Computed values

With r2SCAN+rVV10, we obtain for K₂ReI₂Cl₄ in I4/mmm a total magnetic moment per atom of 0.00 μ_B/atom.
Calculations on Ni₂PdO₄ in Fd3̄m with r2SCAN yield a total magnetic moment per atom of 0.00 μ_B/atom.
Calculations on Be₂(BO₃)F·H₂O in P1 with r2SCAN yield a total magnetic moment per atom of 0.00 μ_B/atom.
Calculations on Cs₂CaSn₄ in C2/c with r2SCAN yield a total magnetic moment per atom of 0.00 μ_B/atom.
With r2SCANh, we obtain for K₂InH₂(BH₄) in P2₁/c a total magnetic moment per atom of 0.00 μ_B/atom.
Calculations on CsBe2F5 in P321 with HSE06 yield a total magnetic moment per atom of 0.00 μ_B/atom.
Calculations on LiBrO4 in P2/c with rev-vdW-DF2 yield a total magnetic moment per atom of 0.00 μ_B/atom.
With r2SCAN+rVV10, we obtain for potassium arsenite in Pbcm a total magnetic moment per atom of 0.00 μ_B/atom.
With r2SCAN, we obtain for TaNi₆Ga in P4/mmm a total magnetic moment per atom of 0.00 μ_B/atom.
With r2SCANh, we obtain for CaSbO₂I in Cmcm a total magnetic moment per atom of 0.00 μ_B/atom.
With r2SCAN+rVV10, we obtain for CuZnS4 in P21/c a total magnetic moment per atom of 0.00 μ_B/atom.
Calculations on Si₂H₅Cl₃ in Cm with r2SCAN+D4 yield a total magnetic moment per atom of 0.00 μ_B/atom.